Crystal & Symmetry & Method & Shear modulus [GPa] & E-modulus [GPa] \\
\hline
Sc4NiB6 & Cmmm & r2SCAN & 136 & 321 \\